monoclinic ZrO2 (P21/c, monoclinic), Hg_Zr center, net magnetization 1 μB (q = +1), 0 μB (q = 0), metastable geometry for q = +1 by r²SCAN (remark: this method missed its lab check) → transition level ε(+/0) measured from the VBM 0.47 eV, transition level ε(+/0) measured down from the CBM 3.69 eV
one Ge adatom on unsupported puckered single-layer GeSe by dielectric-dependent range-separated hybrid r2SCAN (remark: the same atoms are lower as another defect; such values missed their lab check) → transition level ε(+/0) measured from the VBM 0.86 eV, transition level ε(+/0) measured down from the CBM 1.79 eV, charge-state transition energy E(+1/0) on the absolute vacuum scale -4.65 eV, transition level ε(0/-) measured from the VBM 1.98 eV, transition level ε(0/-) measured down from the CBM 0.68 eV, charge-state transition energy E(0/-1) on the absolute vacuum scale -3.54 eV
NO on S's site in free-standing monolayer 2H-MoS2 by HSE (remark: the same atoms are lower as another defect; such values missed their lab check) → transition level ε(+/0) measured from the VBM -0.03 eV, transition level ε(+/0) measured down from the CBM 2.25 eV, charge-state transition energy E(+1/0) on the absolute vacuum scale -6.41 eV, transition level ε(0/-) measured from the VBM 1.24 eV, transition level ε(0/-) measured down from the CBM 0.98 eV, charge-state transition energy E(0/-1) on the absolute vacuum scale -5.13 eV
β-Si3N4 (P63/m), interstitial As by G₀W₀@r2SCAN + r2SCAN relaxation energies (remark: a lower state may be missing; a charge may not be stable; an unsure finite-size correction; the carriers may be the host's own; the host's gap may be too narrow; not converged with the cell's size; not checked against measurements) → transition level ε(3+/2+) measured from the VBM 0.33 eV
diamond cubic Si (Fd-3m, cubic), nearest-neighbor Fe_i–H_i pair, net magnetization 3 μB (q = +2), 2 μB (q = +1), metastable geometry for q = +2 by DD-r2SCAN (remark: one charge would lose its carrier to a band) → transition level ε(2+/+) measured from the VBM -0.07 eV, transition level ε(2+/+) measured down from the CBM 1.22 eV
Ge atom dissolved interstitially in amorphous Si3N4, mean of per-cell minimum-energy sites by r2SCAN+rVV10 on r2SCAN geometries (remark: not checked against measurements; a learned potential made the glass; the guest binds to a flaw of the glass in some cells; a charge between them is left out, as it didn't stay on the guest; inside a band) → transition level ε(4+/2+) measured from the VBM -0.34 eV
interstitial O in a non-crystalline In-Ga-Zn mixed oxide (In:Ga:Zn = 1:3:2 by moles of metal), site forming a peroxide in charge state 0, one O bonded to Ga (1.87 Å) and Zn (2.05 Å), the other to Zn (2.07 Å) and In (2.14 Å) by HSE (remark: a learned potential made the glass; not checked against measurements, and a related check on crystals missed; one site in one model) → transition level ε(0/2-) measured from the VBM 1.75 eV
beta-Ga2O3, Mg_Ga center, ground-state configuration in each charge state by DD-r2SCAN (remark: not checked against measurements) → transition level ε(+/0) measured from the VBM 1.05 eV, shift per unit pressure of the (+1/0) defect level measured from the valence band edge, E_T − E_V -10 meV/GPa, shift per unit pressure of the (+1/0) trap depth measured from the conduction band edge, E_C − E_T 55 meV/GPa
O_i in a melt-quenched a-InGaZnO4 model, dT/dt = -270 K/ps during the quench, at a site where it rests at charge 0 as a peroxide ion, with O bonded to Ga at 1.90 Å, Ga at 2.04 Å, and O bonded to In at 2.31 Å, Zn at 2.31 Å, In at 2.63 Å by r²SCAN (remark: a learned potential made the glass; not checked against measurements, and a related check on crystals missed; one site in one model) → transition level ε(0/2-) measured from the VBM 0.58 eV
monoclinic HfO2 (P21/c, monoclinic), nearest-neighbor C_O–C_O pair, ground-state configuration in each charge state by HSE (remark: not checked against measurements) → transition level ε(2+/+) measured from the VBM 3.54 eV, shift per unit pressure of the (+2/+1) defect level measured from the valence band edge, E_T − E_V -10 meV/GPa, shift per unit pressure of the (+2/+1) trap depth measured from the conduction band edge, E_C − E_T 10 meV/GPa
4H-SiC (P63mc), interstitial O, net spin 1 μB at charge +1 and 0 μB at charge 0, in a metastable form at charge 0 by HSE → transition level ε(+/0) measured from the VBM 0.57 eV, transition level ε(+/0) measured down from the CBM 2.57 eV
wurtzite GaN (P63mc), interstitial Li by DD-RSH-CAM + a hydrogenic model with r2SCAN's band mass (remark: a lower state may be missing; this method missed its lab check) → transition level ε(+/0) measured from the VBM 3.61 eV, transition level ε(+/0) measured down from the CBM 0.03 eV
rhombohedral NbLiO3 (R3c, rhombohedral), Ni_Li center by r2SCAN with HSE06 band edges (remark: less sure for a partly filled d or f shell; the host's gap is unsure; this method missed its lab check) → transition level ε(3+/+) measured from the VBM 1.79 eV, transition level ε(3+/+) measured down from the CBM 3.24 eV, transition level ε(+/-) measured from the VBM 4.54 eV, transition level ε(+/-) measured down from the CBM 0.49 eV
zinc-blende GaSb, Ni_i center by HSE (remark: an unsure finite-size correction; a lower state may be missing; spin-orbit coupling matters here, and is left out; less sure for a partly filled d or f shell; this method missed its lab check) → transition level ε(+/0) measured from the VBM 0.29 eV, transition level ε(+/0) measured down from the CBM 0.59 eV
AlSb (F-43m, cubic), Be_Al center by HSE06 + a hydrogenic model with r2SCAN's band mass (remark: spin-orbit coupling matters here, and is left out; not checked against measurements) → transition level ε(0/-) measured from the VBM 0.06 eV, transition level ε(0/-) measured down from the CBM 1.70 eV
hexagonal BN, Pt_i center by r2SCAN+rVV10 with HSE06 band edges (remark: a lower state may be missing; spin-orbit coupling matters here, and is left out; less sure for a partly filled d or f shell; a charge may not be stable; an unsure finite-size correction; the host's gap may be too narrow) → transition level ε(2+/+) measured from the VBM 0.22 eV, transition level ε(2+/+) measured down from the CBM 5.30 eV